{"formula": "CaLaAgSi3", "sg": "Fmmm", "case": "neutral La vacancy, 24-atom cell", "xc": "HSE06", "DOS within ~0.4 eV of EF [states/eV per atom]": 0.240}
{"formula": "AlGa₄Co₅", "sg": "No. 123", "case": "(110)-oriented surface, 6.0 Å film", "xc": "PET-OMat-S (machine-learned potential)", "surface energy γ [J/m2]": 1.50}
{"formula": "Sn₄Ge₁₁Si", "sg": "No. 156", "case": "V(Sn)⁰ (site 4 of 4), 48-atom cell", "xc": "HSE06", "remark": "doubtful: a label or description may not fit the structure that was computed", "DOS within ~0.4 eV of EF [states/eV per atom]": 0.124}
{"formula": "K2UF6", "sg": "P-62m", "case": "(10-10) surface, 5.7 Å film", "xc": "HISS", "largest atomic spin magnetic moment [Bohr magnetons]": 1.701}
{"formula": "HgSbAs", "sg": "No. 160", "case": "(11-20)-oriented surface, 9.7 Å film", "xc": "PBEsol", "calculated energy gap [eV]": 0.29}
{"formula": "GaZn₃Sr₄", "sg": "No. 25", "case": "V(Ga)⁰, 32-atom cell", "xc": "r²SCAN+SOC", "DOS within ~0.4 eV of EF [states/eV per atom]": 0.784}
{"formula": "Al₂In₃NP₄", "sg": "No. 8", "case": "V(In)⁰ (next to 4 P), 30-atom cell", "xc": "r²SCAN+D3(BJ)", "total spin magnetic moment of the cell [Bohr magnetons]": 1, "largest atomic spin magnetic moment [Bohr magnetons]": 0.307}
{"formula": "Co₃Fe₄", "sg": "No. 166", "xc": "PBEsol", "polycrystalline transverse sound velocity [km s⁻¹]": 3.555, "Debye temperature (elastic) [K]": 530.8}
{"formula": "AlRbS₂", "sg": "No. 40", "xc": "r²SCAN+SOC", "remark": "doubtful", "direction-averaged hole mass mh (harmonic mean) [m₀]": 2.492}
{"formula": "monoclinic hafnium dioxide", "sg": "No. 14", "case": "(110)-oriented surface, 10.8 Å film", "xc": "LDA", "ionization energy [eV]": 6.24}
{"formula": "SnNi₂Te₂", "sg": "No. 194", "case": "two-dimensional (2D) nanosheet, 3 layers", "xc": "LDA", "DOS within ~0.2 eV of EF [states/eV per atom]": 0.618}
{"formula": "FeRhAl2", "sg": "P4/mmm", "xc": "PBEsol", "lowest optical phonon frequency at Γ (imaginary shown as negative) [1/cm]": 178.6}
{"formula": "NbO-type molybdenum mononitride", "case": "O(N), 1 in 12", "xc": "r²SCAN+rVV10", "DOS within ~0.4 eV of EF [states/eV per atom]": 0.360}
{"formula": "inverse trirutile Cr2WO6", "sg": "P42/mnm", "case": "(100) surface, 6.8 Å film", "xc": "HSE06", "remark": "not the ground state", "surface energy γ [J/m2]": 1.35}
{"formula": "Sn₄TiSe₁₀", "sg": "No. 12", "case": "two-dimensional (2D) nanosheet, 2 layers", "xc": "rVV10", "DOS within ~0.2 eV of EF [states/eV per atom]": 0.197}
{"formula": "AlNaPH", "sg": "No. 36", "xc": "PBEsol", "remark": "doubtful", "CBM effective mass [m₀]": 0.37}
{"formula": "AlPt₂Mg", "sg": "No. 139", "case": "(100)-oriented surface, 10.2 Å film", "xc": "r²SCAN+rVV10", "remark": "doubtful: it includes the strain energy of another functional's geometry", "surface energy γ [J/m2]": 1.79}
{"formula": "TaPO₅", "sg": "No. 129", "case": "V(Ta)⁰, 28-atom cell", "xc": "HSE06", "remark": "doubtful: differences from other cells or methods may come from unequal k-meshes, smearings or other settings", "largest atomic spin magnetic moment [Bohr magnetons]": 1.545}
{"formula": "CrTiAs", "sg": "No. 189", "case": "(10-10)-oriented surface, 11.4 Å film", "xc": "PBEsol", "magnetic moment per atom [μ_B/atom]": 0.28}
{"formula": "PdYAs", "sg": "No. 62", "case": "(100)-oriented surface, 10.4 Å film", "xc": "r²SCAN+D3(BJ)-ATM", "surface energy γ [J/m2]": 1.67}
{"formula": "sodium cyanamide (Na₂CN₂)", "sg": "No. 12", "case": "(010)-oriented surface, 4.9 Å film", "xc": "LDA", "remark": "doubtful: it includes the strain energy of another functional's geometry", "surface energy γ [J/m2]": 0.45}
{"formula": "stannite-type CdCu₂GeTe₄", "case": "Pt(Cu), 1 in 8", "xc": "HSE06", "remark": "doubtful: it includes the strain energy of another functional's geometry", "substitution energy E_sub [eV]": 0.93}
{"formula": "MgLaRhGe2", "sg": "I-4m2", "case": "(100) surface, 8.3 Å film", "xc": "r²SCAN+SOC", "remark": "doubtful: it includes the strain energy of another functional's geometry", "surface energy γ [J/m2]": 1.30}
{"formula": "Sn₂Hf₂S₇Se", "sg": "No. 6", "case": "Bi(Sn) (next to 4 S and 2 Se), 1 in 4", "xc": "LDA", "remark": "doubtful", "total spin magnetic moment of the cell [Bohr magnetons]": 0.012, "largest atomic spin magnetic moment [Bohr magnetons]": 0.001}